{"formula": "orthorhombic CoNi5Pd2 intermetallic", "sg": "Immm, No. 71", "xc": "r²SCAN", "D(EF) [per eV per atom]": 0.87}
{"formula": "Li4BiGaO6", "sg": "C2", "xc": "r²SCAN", "energy separation ΔE to the next valence band [eV]": 0.00}
{"formula": "cubic potassium lead oxide K2Pb2O3", "sg": "I213, No. 199", "xc": "r²SCAN shifted to the HSE06 gap + spin-orbit coupling", "α at 589 nm (direct transitions only) [per μm]": 1.8, "photovoltaic efficiency limit of a 0.5 μm film from direct optical transitions [%]": 22.8}
{"formula": "orthorhombic FeRh3 intermetallic", "sg": "Cmmm, No. 65", "xc": "r²SCAN", "Fe 3d projected DOS at the Fermi level (states/eV per Fe atom)": 0.66, "Rh 4d projected DOS at the Fermi level (states/eV per Rh atom)": 0.91}
{"formula": "monoclinic Sn(NH2)2F2", "sg": "C2/m, No. 12", "xc": "HSE", "calculated energy gap [eV]": 4.73}
{"formula": "orthorhombic ordered HgI0.5Br1.5", "sg": "Pmm2, No. 25", "xc": "r²SCAN+rVV10 shifted to the HSE06 gap", "calculated absorption edge offset above Eg [eV]": 0.18, "lowest photon energy with direct absorption coefficient α_dir ≥ 10 μm⁻¹ [eV]": 3.09, "α at 589 nm (direct transitions only) [per μm]": 0.86, "photovoltaic efficiency limit of a 0.5 μm film from direct optical transitions [%]": 19.5}
{"formula": "monoclinic calcium lanthanum plutonium nitride CaLaPuN3", "sg": "P21/m, No. 11", "xc": "r²SCAN", "absolute value of the nuclear quadrupole coupling constant of lanthanum [MHz]": 39.8, "max. NQR freq. (La) [MHz]": 8.45}
{"formula": "hexagonal Hf3Nb2Sn3 intermetallic", "sg": "P63/mcm, No. 193", "xc": "r²SCAN", "EFG tensor eigenvalue Vzz for Hf [×10²¹ V/m²]": -8.49, "asymmetry parameter of the electric field gradient at Hf": 0.72, "absolute value of the nuclear quadrupole coupling constant of hafnium [MHz]": 692, "max. NQR freq. (Hf) [MHz]": 140, "EFG tensor eigenvalue Vzz for Nb [×10²¹ V/m²]": -6.87, "asymmetry parameter of the electric field gradient at Nb": 0.00}
{"formula": "monoclinic Ca8RuAg2 intermetallic", "sg": "Cm, No. 8", "xc": "r²SCAN", "volume [Å³/atom]": 32.6}
{"formula": "Nb3Cl8", "sg": "P-3m1", "xc": "r²SCAN+rVV10", "average Bader volume of Nb [Å^3]": 13.2, "average Bader volume of Cl [Å^3]": 25.2}
{"formula": "tetragonal Ti3CrNi12 intermetallic", "sg": "P4/mmm, No. 123", "xc": "r²SCAN", "local magnetic moment on Cr [Bohr magnetons]": 2.68}
{"formula": "tetragonal SrTi2As2O", "sg": "P4/mmm, No. 123", "xc": "r²SCAN", "absolute value of the nuclear quadrupole coupling constant of titanium [MHz]": 44.7, "max. NQR freq. (Ti) [MHz]": 9.56, "EFG tensor eigenvalue Vzz for As [×10²¹ V/m²]": -1.18, "asymmetry parameter of the electric field gradient at As": 0.00, "absolute value of the nuclear quadrupole coupling constant of arsenic [MHz]": 8.86, "max. NQR freq. (As) [MHz]": 4.43}
{"formula": "tetragonal ordered Ba0.8Sr0.2Ag", "sg": "P4/mmm, No. 123", "xc": "r²SCAN", "interband contribution to ε2 at 3 eV": 9.0, "interband contribution to ε2 at 5 eV": 4.1}
{"formula": "trigonal lithium plutonium vanadium fluoride LiPuVF6", "sg": "P-31c, No. 163", "xc": "r²SCAN+U", "number of 6d electrons per plutonium atom in filled states": 0.9, "DOS-weighted average of E − E_VBM over occupied Pu 6d states [eV]": -6.96, "number of 5f electrons per plutonium atom in filled states": 5.2, "DOS-weighted average of E − E_VBM over occupied Pu 5f states [eV]": -1.38, "number of 3d electrons per vanadium atom in filled states": 3.4, "DOS-weighted average of E − E_VBM over occupied V 3d states [eV]": -0.83}
{"formula": "triclinic C5H4CdN10", "sg": "P-1, No. 2", "xc": "r²SCAN+rVV10", "⟨q_Bader⟩(Cd) [e]": 1.31, "⟨q_Bader⟩(C) [e]": 0.75, "⟨q_Bader⟩(N) [e]": -0.56, "⟨q_Bader⟩(H) [e]": 0.15}
{"formula": "orthorhombic HfTi2Rh intermetallic", "sg": "Immm, No. 71", "xc": "r²SCAN", "plasma energy [eV]": 3.69, "rms Fermi velocity ⟨v_F²⟩^(1/2) [×10⁵ m/s]": 3.38, "product of resistivity and mean free path [×10⁻¹⁶ Ω m²]": 13.4, "minimum plasma energy ħω_p [eV]": 2.46, "largest principal plasma frequency [eV]": 4.67, "figure of merit ρλ along the optimal transport axis [×10⁻¹⁶ Ω m²]": 8.48}
{"formula": "tetragonal Ta4Nb3Mn intermetallic", "sg": "P4/mmm, No. 123", "xc": "r²SCAN", "interband contribution to ε2 at 3 eV": 18, "interband contribution to ε2 at 5 eV": 17}
{"formula": "orthorhombic manganese boride Mn3B4", "sg": "Immm, No. 71", "xc": "r²SCAN", "d(log moment)/d(log volume)": 1.10, "incompressibility K [GPa]": 238}
{"formula": "monoclinic Re3Se4Br", "sg": "P21/c, No. 14", "xc": "r²SCAN", "valence-band hole effective mass at an angle of 12° to a [mₑ]": 1.6, "hole effective mass mh* at 12° from the (001) normal [mₑ]": 7.8, "mh* along b [mₑ]": 8.3}
{"formula": "rhombohedral thallium iridium oxide TlIrO3", "sg": "R-3, No. 148", "xc": "r²SCAN+rVV10", "number of 6s electrons per thallium atom in filled states": 1.7, "DOS-weighted average of E − EF over occupied Tl 6s states [eV]": -4.04, "number of 6p electrons per thallium atom in filled states": 0.7, "DOS-weighted average of E − EF over occupied Tl 6p states [eV]": -4.28, "number of 5d electrons per iridium atom in filled states": 6.5, "DOS-weighted average of E − EF over occupied Ir 5d states [eV]": -4.09}
{"formula": "Hf2VRu5B2", "sg": "P4/mbm", "xc": "r²SCAN", "L* (CIELAB colour)": 80, "CIELAB a*": 1, "CIELAB yellow-blue coordinate b*": 0.00, "chroma in the CIE L*a*b* colour space": 1}
{"formula": "double perovskite Ba2EuNbO6", "sg": "Fm-3m, No. 225", "xc": "r²SCAN", "number of 4d electrons per niobium atom in filled states": 2.5, "DOS-weighted average of E − E_VBM over occupied Nb 4d states [eV]": -3.96, "number of 2p electrons per oxygen atom in filled states": 5.0, "DOS-weighted average of E − E_VBM over occupied O 2p states [eV]": -2.41}
{"formula": "monoclinic rhodium bismuth sulfide Rh3Bi2S2", "sg": "C2/m, No. 12", "xc": "r²SCAN", "unscreened Drude plasma frequency ħω_p [eV]": 2.47, "smallest eigenvalue of the unscreened plasma frequency tensor [eV]": 1.86, "energy of the lowest-lying plasmon [eV]": 20.12, "solar absorptivity of the opaque material [%]": 48, "daylight transmission at 10 nm thickness [%]": 23, "width of the hyperbolic frequency range [eV]": 0.00}
{"formula": "orthorhombic lanthanum nickel arsenide LaNiAs2", "sg": "Cmcm, No. 63", "xc": "r²SCAN", "elastic stiffness C11 [GPa]": 154, "elastic stiffness C12 [GPa]": 80.2, "elastic stiffness C13 [GPa]": 71.9, "elastic stiffness C22 [GPa]": 185, "elastic stiffness C23 [GPa]": 60.8, "elastic stiffness C33 [GPa]": 133}
{"formula": "VMnRh4Ga2", "sg": "P4/mmm", "xc": "r²SCAN", "net magnetization [T]": 0.65, "P(EF) [%]": 82}
{"formula": "tetragonal RhCu4Zn5 intermetallic", "sg": "P4/mmm, No. 123", "xc": "r²SCAN", "unscreened Drude plasma frequency ħω_p [eV]": 7.10, "smallest eigenvalue of the unscreened plasma frequency tensor [eV]": 5.66, "energy of the lowest-lying plasmon [eV]": 13.50, "−ε′/ε″ (633 nm)": 1.5, "solar absorptivity of the opaque material [%]": 24, "daylight transmission at 10 nm thickness [%]": 37}
{"formula": "triclinic cesium protactinium chloride CsPa2Cl8", "sg": "P-1, No. 2", "xc": "r²SCAN+rVV10", "me* (4° from [100]) [mₑ]": 4.7, "conduction-band effective mass at 14° to the b direction [mₑ]": 37}
{"formula": "monoclinic Y(TeO3)F", "sg": "P21/m, No. 11", "xc": "r²SCAN", "electron m* (∥ b) [mₑ]": 1.1, "me* (24° from [101]) [mₑ]": 1.2, "conduction-band effective mass along the [10−1] axis [mₑ]": 4.5}
{"formula": "trigonal CaPtGeO6", "sg": "P-31c, No. 163", "xc": "r²SCAN", "electron effective mass m* [mₑ]": 8.10}
{"formula": "NaPd3Ge2", "sg": "Imma", "xc": "r²SCAN", "Pd 4d projected DOS at the Fermi level (states/eV per Pd atom)": 0.16, "Ge 4s projected DOS at the Fermi level (states/eV per Ge atom)": 0.049, "Ge 4p projected DOS at the Fermi level (states/eV per Ge atom)": 0.23}
{"formula": "orthorhombic scandium bismuth telluride Sc4Bi3Te", "sg": "Cmmm, No. 65", "xc": "r²SCAN+rVV10", "EFG tensor eigenvalue Vzz for Te [×10²¹ V/m²]": 1.09, "asymmetry parameter of the electric field gradient at Te": 0.54}
{"formula": "orthorhombic radium gadolinium cobalt oxide RaGd2CoO5", "sg": "Immm, No. 71", "xc": "r²SCAN+U shifted to the HSE06 gap", "lowest photon energy with direct absorption coefficient α_dir ≥ 1 μm⁻¹ [eV]": 4.08, "calculated absorption edge offset above Eg [eV]": 0.63, "lowest photon energy with direct absorption coefficient α_dir ≥ 10 μm⁻¹ [eV]": 4.95, "α at 589 nm (direct transitions only) [per μm]": 0.00, "photovoltaic efficiency limit of a 0.5 μm film from direct optical transitions [%]": 0.1}